Crystal	Symmetry	System	Theory	Remark	Result
monoclinic ordered GeS₀.₂Te₀.₈	Cm	(010) facet, 8.1 Å film	LDA	-	ionisation energy 4.85 eV
rhombohedral RuMgN₂	R3m	-	r2SCAN+rVV10	doubtful	DOS within ~0.2 eV of EF 0.449 states/eV per atom
monoclinic MoSSe	Cm	-	vdW-DF	doubtful: it includes the strain energy of another functional's geometry	E_form -0.71 eV/atom
Si2GeC	P-4m2	-	PET-OMAD-S (machine-learned potential)	-	V/N 15.0 A^3/atom